- AlBa3N3(0001) slab (P63/m, #176), film 11.1 angstroms in thickness: r2SCAN surface energy 0.45 J/m2